DFT results

Al(100) slab, initially bare, with H surface coverage of 6.3 atoms per square nanometre, simulation cell with a 1.27 nm² cross-section parallel to the surface; r2SCAN+rVV10 (remark: from a provisional projection); ⟨ICOHP⟩ of H–Al bonds, added H bound to 2 Al: -3.19 eV; ⟨ICOBI⟩(H–Al), added H, CN_Al = 2: 0.40